{"formula": "GeSi7", "sg": "P-43m", "case": "at 300 K", "xc": "r2SCAN meta-GGA", "κ_lat [W/m-K]": 69, "isotopically pure lattice thermal conductivity [W/m-K]": 76, "κph with boundary scattering for 100 nm grains [W/m-K]": 22, "phonon thermal diffusivity [mm²/s]": 42, "CV [MJ/(m³ K)]": 1.64, "mode-heat-capacity-weighted average anharmonic linewidth as a percentage of frequency": 0.30}
{"formula": "Rb2MnCl4", "sg": "I4/mmm, no. 139", "xc": "r2SCAN+U+rVV10", "rms atomic displacement of rubidium per Cartesian direction at 0 K [Å]": 0.057, "rms atomic displacement of manganese per Cartesian direction at 0 K [Å]": 0.050, "rms atomic displacement of chlorine per Cartesian direction at 0 K [Å]": 0.066}